DFT results

a Ga dangling bond (backed by three N) near the interface of SiO2 on the polar faces of GaN, 0.7 Å into the GaN from interface 1, the Ga face, (0001), of GaN against SiO2, total charge 0, reaction: Ga• + NH3 → Ga-NH2 + H / LC-ωPBE (remark: one path at one site in one model; the dangling bond's spin starts on another atom; the released atom ends up bonded, not free; not checked against measurements) / forward reaction barrier 1.39 eV / reverse activation energy 0.06 eV / reaction energy 1.33 eV
SiO2 on Si0.75Ge0.25(001) coherently strained to Si, Si dangling bond (backed by two Si and one Ge, a model of the Pb1 centre) near the interface, 1.0 Å into the Si0.75Ge0.25 from interface 1, total charge -1, reaction: Si-H + H in a bond of the channel → bare Si + H2 / r2SCAN (remark: one path at one site in one model; the bonds that change differ from those named; the reactants have a lower arrangement; the same calculation in HSE06 missed its lab check) / forward reaction barrier 1.13 eV
•Ga≡N3 defect near the interface of Si3N4 on polar-face Al0.25Ga0.75N, 0.6 Å into the Al0.25Ga0.75N from interface 1, the metal face, (0001), of Al0.25Ga0.75N against Si3N4, total charge 0, reaction: Ga-H + HF → Ga-F + H2 / r2SCAN+rVV10 (remark: one path at one site in one model; the bonds that change differ from those named; the start was held apart, and is no minimum; a doubtful saddle; no saddle lies above both ends; not checked against measurements) / forward reaction barrier 0.00 eV
an O vacancy near the interface of amorphous Al2O3 on amorphous In3GaZn2O8, 0.6 Å into the amorphous In3GaZn2O8 from interface 2, total charge +1, reaction: H in the O vacancy → the vacancy + H on a nearby anion / HISS (remark: one path at one site in one model; not checked against measurements) / forward reaction barrier 1.85 eV
•Si≡C_3 centre near the polar-face 4H-SiC/SiO2 interface, 0.8 Å into the 4H-SiC from interface 1, the Si face, (0001), of 4H-SiC against SiO2, total charge 0, reaction: Si-Cl + H2O → Si-OH + HCl / RPBE (remark: one path at one site in one model; an end point may not be fully relaxed; not checked against measurements) / forward reaction barrier 1.57 eV
Si(001)/SiO2 interface, model 3, Si dangling bond (backed by three Si, a centre of the Pb family) near the interface, 0.9 Å into the Si from interface 1, total charge 0, reaction: Si• + H2 → Si-H + H / r2SCAN (remark: one path at one site in one model; the released atom ends up bonded, not free; the same calculation in HSE06 missed its lab check) / forward reaction barrier 1.14 eV / reverse activation energy 0.67 eV / reaction energy 0.48 eV
an O vacancy near the interface of amorphous HfO2 on amorphous InGa3Zn2O8, 6.3 Å into the amorphous InGa3Zn2O8 from interface 2, total charge +1, reaction: H in the O vacancy → the vacancy + H on a nearby anion / HISS (remark: one path at one site in one model; not checked against measurements) / forward reaction barrier 1.56 eV / reverse activation energy 2.09 eV / reaction energy -0.53 eV
an As dangling bond (backed by one As, one Ga and one In) near the interface of Al2O3 on As-terminated In0.5Ga0.5As(001), 1.3 Å into the In0.5Ga0.5As from interface 1, the upper As-terminated (001) face of In0.5Ga0.5As against Al2O3, total charge 0, reaction: As-H + H′2 → As-H′ + HH′ / HISS (remark: one path at one site in one model; not checked against measurements) / forward reaction barrier 2.53 eV / reverse activation energy 1.98 eV / reaction energy 0.55 eV